{"compound": "YInAlN₃", "space_group": "P3m1", "system": "(0001) biaxial strain, ε = -2%", "method": "B3LYP", "calculated E_g [eV]": 3.00}
{"compound": "CdTe (cadmium(II) telluride)", "system": "ε_biax = +2% in the (111) plane, all other strains zero", "method": "B3LYP", "calculated E_g [eV]": 1.45, "measured": "unstrained CdTe (F-43m): band gap = 1.45 eV (bulk)"}
{"compound": "ordered WSe₁.₅Te₀.₅", "space_group": "P3m1", "method": "GW (G0W0@PBE)", "remark": "doubtful", "calculated E_g [eV]": 1.13}
{"compound": "Li₂PNbS₆", "space_group": "R3", "system": "+2% strain applied along the [11̄00] axis", "method": "GW (G0W0@PBE)", "calculated E_g [eV]": 1.37}
{"compound": "CuBiO2", "space_group": "P3m1", "system": "at 16 GPa", "method": "DFT (PBE)", "calculated E_g [eV]": 0.47}
{"compound": "Li₂PdP₂O₇", "space_group": "Imma", "system": "+2.25% strain applied along the [100] axis", "method": "DFT (PBE)", "calculated E_g [eV]": 1.01}
{"compound": "Zr₃Ge₃N₈", "space_group": "C2", "system": "(100) biaxial strain, ε = -0.5%", "method": "B3LYP", "calculated E_g [eV]": 3.15}
{"compound": "TiVCSi", "space_group": "R3m", "system": "cell parameters taken from ZrVCSi", "method": "DFT (r2SCAN)", "calculated E_g [eV]": 0.00}